Calculated properties

1. 1T-PtSSe, nanosheet, 1 layer thick: GGA-PBEsol (remark: doubtful: it includes the strain energy of another functional's geometry) energy of formation -0.36 eV/atom